Simulation summary

| crystal | space group | case | functional | result |
|---|---|---|---|---|
| monoclinic Ti<sub>2</sub>Sn<sub>2</sub>O<sub>7</sub> | C2/m | - | r²SCAN | hole effective mass (harmonic mean over directions) 0.416 m_e; Voigt–Reuss–Hill shear modulus 44.14 GPa; E<sub>Hill</sub> 116.5 GPa; isotropic Poisson ratio (VRH) 0.320; v<sub>L</sub> (polycrystal) 5.964 km/s |
| trigonal K<sub>3</sub>Ta<sub>2</sub>BiO<sub>9</sub> | P-3m1 | +0.75% biaxial strain in the (0001) plane | GGA-PBEsol | ΔE vs. the undeformed cell 1.408 meV atom⁻¹; average in-plane normal stress (+ tensile, − compressive) 2.261 GPa |